Computed values

SiO$_2$(101) (α-cristobalite, 4.9 single silanols/nm²), reaction O-SiH2Me* + NH3 → O-SiHMe(NH2)* + H2 (co-reactant's ligand exchange; following O-H* + SiH3Me → O-SiH2Me* + H2; the grafted Si is bonded to one O of the surface), 1.63 nm² supercell by transition-state theory on HSE06-D3(BJ)//r²SCAN+rVV10 with a ωB97M-V cluster correction (remark: r2SCAN+rVV10 missed its lab check on barriers; a higher saddle may lie on the way) → base-10 log of the elementary-step rate constant, in s⁻¹, from the adsorbed initial state at 300 °C -1.8, base-10 log of the elementary-step rate constant, in s⁻¹, from the adsorbed initial state at 400 °C 0.0
otherwise clean Ge(111)2×2 with adatoms, reaction F* + H* → HF(g) (recombinative desorption) at an adatom and the nearest rest atom (Ge-F and Sn-H), 1.66 nm² surface cell by transition-state theory on rev-vdW-DF2//r²SCAN+rVV10 (remark: r2SCAN+rVV10 missed its lab check on barriers) → log10 of k in 1/s for the activated step at a temperature of 300 °C 5.2, log10 of k in 1/s for the activated step at a temperature of 400 °C 6.4, log10 of k in 1/s for the activated step at a temperature of 500 °C 7.3
otherwise clean AlN(10$\bar{1}$0) surface, reaction Zn(C2H5)2(g) + NH2* → NH(ZnC2H5)* + C2H6(g) (exchange with a surface group; the two bonds swap partners) at a surface Al atom, with H bound to one N next to the site, in a cell of 1.23 nm² by transition-state theory on HSE06-D3(BJ)//r²SCAN+rVV10 (remark: not checked against measurements; a barrierless path may exist; a higher saddle may lie on the way; a lower path may exist; the products lie above the transition state; the saddle covers only a later part of the step) → log₁₀(k$_f$ / s⁻¹) from the initial state, T = 1100 °C 9.1, log₁₀(k$_f$ / s⁻¹) from the initial state, T = 1350 °C 9.7, log₁₀(k$_f$ / s⁻¹) from the initial state, T = 1600 °C 10.1
clean (110)-oriented InP surface, reaction H2S(g) → SH* + H* (dissociative adsorption; SH goes to the In atom and H to the P atom) at two top atoms that face each other across a trough (bare In and bare P), 1.47 nm² supercell by transition-state theory on rev-vdW-DF2//r²SCAN+rVV10 (remark: r2SCAN+rVV10 missed its lab check on barriers) → base-10 log of the elementary-step rate constant, in s⁻¹, from the adsorbed initial state at 400 °C 11.8, base-10 log of the elementary-step rate constant, in s⁻¹, from the adsorbed initial state at 550 °C 12.0, base-10 log of the elementary-step rate constant, in s⁻¹, from the adsorbed initial state at 700 °C 12.1
bare Al(111) facet, reaction WCl5 → WCl4* + Cl* (dissociative adsorption), 1.10 nm² surface cell by transition-state theory on rev-vdW-DF2//r²SCAN+rVV10 (remark: r2SCAN+rVV10 missed its lab check on barriers) → log10[k(100 °C)/s⁻¹], starting from the adsorbed state 10.3, log10[k(200 °C)/s⁻¹], starting from the adsorbed state 10.9, log10[k(300 °C)/s⁻¹], starting from the adsorbed state 11.3, log10[k(400 °C)/s⁻¹], starting from the adsorbed state 11.5
a-Si$_3$N$_4$ with 4.3 NH$_2$/nm² and 4.3 NH/nm², etch step (*N)3SiF + HF(g) + HF(g) → (*N)2SiF2 + *NH + HF(g) (HF breaking the Si-N back bond, with a second HF as the proton's relay), at the silicon atom that originally has one 1.60 Å Si-F bond and 1.73, 1.76 and 1.78 Å Si-N bonds, losing the 1.78 Å bond, 1.16 nm² per cell by transition-state theory on HSE06-D3(BJ)//r²SCAN+rVV10 (remark: r2SCAN+rVV10 missed its lab check on barriers; a higher saddle may lie on the way; a proton is already shared or passed in the adsorbed state; its edge-sharing tetrahedra may be unusually reactive; one patch of a glass that a learned potential made; one site of one small amorphous model; the surface is metastable, as it has a lower form) → log base 10 of the per-second reaction rate constant of the adsorbed species at 25 °C -2.4, log base 10 of the per-second reaction rate constant of the adsorbed species at 250 °C 4.1, log base 10 of the per-second reaction rate constant of the adsorbed species at 600 °C 7.6
clean Ge(100)-p(2×2) with buckled dimers, reaction TiCl3* → TiCl2* + Cl* (further dissociation; following TiCl4 → TiCl3* + Cl*; the grafted Ti is bonded to two Ge of the surface), 1.28 nm² surface cell by transition-state theory on rev-vdW-DF2//r²SCAN+rVV10 (remark: not checked against measurements; a spin crossing wasn't calculated) → log10 of k in 1/s for the activated step at a temperature of 100 °C -9.3, log10 of k in 1/s for the activated step at a temperature of 200 °C -4.8, log10 of k in 1/s for the activated step at a temperature of 300 °C -1.8, log10 of k in 1/s for the activated step at a temperature of 400 °C 0.3
Si(100)-(2×1), with one H on each dimer atom, reaction Si-H* + B(OEt)3 → Si-B(OEt)2* + EtOH (ligand exchange on a hydrogen-ended surface), 1.18 nm² cell by transition-state theory on HSE06-D3(BJ)//r²SCAN+rVV10 (remark: not checked against measurements) → base-10 log of the elementary-step rate constant, in s⁻¹, from the adsorbed initial state at 100 °C -12.3, base-10 log of the elementary-step rate constant, in s⁻¹, from the adsorbed initial state at 200 °C -6.9, base-10 log of the elementary-step rate constant, in s⁻¹, from the adsorbed initial state at 300 °C -3.4, base-10 log of the elementary-step rate constant, in s⁻¹, from the adsorbed initial state at 400 °C -1.0
otherwise clean GaN(10$\bar{1}$0) at ε$_∥$ = −1.5%, reaction H* + H* → H2(g) (recombinative desorption) at two bonded surface atoms (Ga-H and N-H), 1.28 nm² surface cell by transition-state theory on r²SCAN+rVV10 (remark: this method missed its lab check on barriers) → log10 of k in 1/s for the activated step at a temperature of 700 °C 1.0, log10 of k in 1/s for the activated step at a temperature of 900 °C 3.1, log10 of k in 1/s for the activated step at a temperature of 1100 °C 4.6
otherwise bare AlAs(110), reaction Ga(CH3)2* → GaCH3* + CH3* (decomposition of an adsorbed fragment; the group's CH3 moves to a surface Al atom that is three or more bonds from its site, and its Ga atom bonds to a surface As atom that is two bonds from its site) at two bonded surface atoms (Al-CH3 and As-Ga(CH3)2), 1.36 nm² surface cell by transition-state theory on RPBE//r²SCAN+rVV10 (remark: r2SCAN+rVV10 missed its lab check on barriers) → log10 of k in 1/s for the activated step at a temperature of 400 °C 7.1, log10 of k in 1/s for the activated step at a temperature of 550 °C 8.1, log10 of k in 1/s for the activated step at a temperature of 700 °C 8.8
otherwise uncovered silicon (001) surface with 2×1 periodicity, reaction F* + H* → HF(g) (recombinative desorption) at facing atoms of two dimer rows (Si-F and Ge-H), 2.36 nm² surface cell by transition-state theory on HSE06-D3(BJ)//r²SCAN+rVV10 (remark: r2SCAN+rVV10 missed its lab check on barriers; a bare dimer is flat rather than buckled in some state; a spin crossing wasn't calculated; a state with two lone dangling bonds may have a lower, spin-polarized form) → log10 of k in 1/s for the activated step at a temperature of 400 °C -8.6, log10 of k in 1/s for the activated step at a temperature of 600 °C -3.5, log10 of k in 1/s for the activated step at a temperature of 800 °C -0.3, log10 of k in 1/s for the activated step at a temperature of 1000 °C 1.8
amorphous Al$_2$O$_3$ (bare surface), etch step *AlF + HF(g) → *AlF-F + H (on 1 O) (HF splitting its H-F bond; once the site has reacted with 1 HF), at a site with one Al that starts bonded to F at 1.66, O at 1.71, O at 1.79 and O at 1.83 Å, 1.11 nm² cell by transition-state theory on HSE06-D3(BJ)//r²SCAN+rVV10 (remark: not checked against measurements; one patch of a glass that a learned potential made) → log base 10 of the per-second reaction rate constant of the adsorbed species at 25 °C 8.8, log base 10 of the per-second reaction rate constant of the adsorbed species at 250 °C 10.5, log base 10 of the per-second reaction rate constant of the adsorbed species at 600 °C 11.4
otherwise clean GaAs(110) at ε$_∥$ = +1.5%, reaction CH3* + H* → CH4(g) (recombinative desorption) at two bonded surface atoms (Ga-CH3 and As-H), 1.39 nm² surface cell by transition-state theory on HSE06-D3(BJ)//r²SCAN+rVV10 (remark: r2SCAN+rVV10 missed its lab check on barriers; a higher saddle may lie on the way) → log10 of k in 1/s for the activated step at a temperature of 400 °C 1.2, log10 of k in 1/s for the activated step at a temperature of 550 °C 3.3, log10 of k in 1/s for the activated step at a temperature of 700 °C 4.9
adsorbate-free TiN(100), reaction BCl3 → BCl2* + Cl* (dissociative adsorption), 1.16 nm² surface cell by transition-state theory on RPBE//r²SCAN+rVV10 (remark: r2SCAN+rVV10 missed its lab check on barriers; its electronic state is in doubt) → log10[k(100 °C)/s⁻¹], starting from the adsorbed state 10.8, log10[k(200 °C)/s⁻¹], starting from the adsorbed state 11.2, log10[k(300 °C)/s⁻¹], starting from the adsorbed state 11.5, log10[k(400 °C)/s⁻¹], starting from the adsorbed state 11.7
bare Cu(111) facet, reaction N2H4 → NH2* + NH2* (dissociative adsorption), 0.88 nm² surface cell by transition-state theory on r²SCAN+rVV10 (remark: this method missed its lab check on barriers) → log10[k(400 °C)/s⁻¹], starting from the adsorbed state 7.9
BaF2(111), ligand transfer F* + AlCl(CH3)2 → CH3* + AlFCl(CH3), which hands CH3 to a top Ba atom (originally bonded to 7 F), 1.48 nm² cell by transition-state theory on HSE06-D3(BJ)//r²SCAN+rVV10 (remark: r2SCAN+rVV10 missed its lab check on barriers; a higher saddle may lie on the way; a lower path may exist; the products lie above the transition state) → log10 of the kinetic constant in s⁻¹ for the adsorbed molecule passing over the barrier at 150 °C -20.5, log10 of the kinetic constant in s⁻¹ for the adsorbed molecule passing over the barrier at 250 °C -14.1, log10 of the kinetic constant in s⁻¹ for the adsorbed molecule passing over the barrier at 350 °C -9.7
clean In$_2$O$_3$(111) surface of the bixbyite phase, ligand transfer O* + SiF4 → O-SiF3* + F*, which hands F to a top In atom (originally bonded to 5 O), 1.78 nm² surface cell by transition-state theory on r²SCAN+rVV10 (remark: not checked against measurements; a higher saddle may lie on the way; the ligand ends on another atom; the saddle covers only a later part of the step) → log10 of the kinetic constant in s⁻¹ for the adsorbed molecule passing over the barrier at 150 °C 7.0, log10 of the kinetic constant in s⁻¹ for the adsorbed molecule passing over the barrier at 250 °C 8.2, log10 of the kinetic constant in s⁻¹ for the adsorbed molecule passing over the barrier at 350 °C 9.0
hydroxylated ($\bar{1}$11) surface of monoclinic HfO$_2$, bearing 2.3 terminal and 2.3 bridging OH groups per square nanometre, reaction Cr(CO)6 → Cr(CO)5* + CO (neutral ligand's displacement), 1.31 nm² surface cell by transition-state theory on r²SCAN+rVV10 (remark: not checked against measurements; a more strongly bound state lies off this path; the barrier may be largely the molecule's release from another site) → log10[k(100 °C)/s⁻¹], starting from the adsorbed state -6.9, log10[k(200 °C)/s⁻¹], starting from the adsorbed state -2.5, log10[k(300 °C)/s⁻¹], starting from the adsorbed state 0.4, log10[k(400 °C)/s⁻¹], starting from the adsorbed state 2.4
hydroxylated bixbyite Y2O3(111), with 3.1 bridging OH per nm², reaction O-H* + InMe3 → O-InMe2* + CH4 (first ligand exchange), 1.94 nm² cell by transition-state theory on HSE06-D3(BJ)//r²SCAN+rVV10 (remark: r2SCAN+rVV10 missed its lab check on barriers) → log10[k(100 °C)/s⁻¹], starting from the adsorbed state -4.6, log10[k(200 °C)/s⁻¹], starting from the adsorbed state -0.9, log10[k(300 °C)/s⁻¹], starting from the adsorbed state 1.5, log10[k(400 °C)/s⁻¹], starting from the adsorbed state 3.2
4H-SiC(0001) with a monolayer of H bonded atop the surface Si atoms, one per Si, reaction Si-H* + WF6 → Si-WF5* + HF (ligand exchange on a hydrogen-ended surface), 0.98 nm² supercell by transition-state theory on HSE06-D3(BJ)//r²SCAN+rVV10 with a ωB97M-V cluster correction (remark: not checked against measurements; a lower path may exist; on the hexagonally stacked one of this polytype's two terraces) → base-10 log of the elementary-step rate constant, in s⁻¹, from the adsorbed initial state at 300 °C -16.3, base-10 log of the elementary-step rate constant, in s⁻¹, from the adsorbed initial state at 400 °C -12.0
Ti(0001) with 0.8 I per nm² on its terrace, etch step *Ti + *I → TiI(g) (the Ti is an adatom, and takes I from the terrace), 1.19 nm² cell by transition-state theory on r²SCAN+rVV10 (remark: not checked against measurements; r2SCAN+rVV10's magnetism here may be an artefact; the products lie above the transition state) → log10 of the rate constant of the barrier-crossing step at 25 °C, with k in s⁻¹ 10.8, log10 of the rate constant of the barrier-crossing step at 250 °C, with k in s⁻¹ 11.4, log10 of the rate constant of the barrier-crossing step at 600 °C, with k in s⁻¹ 11.7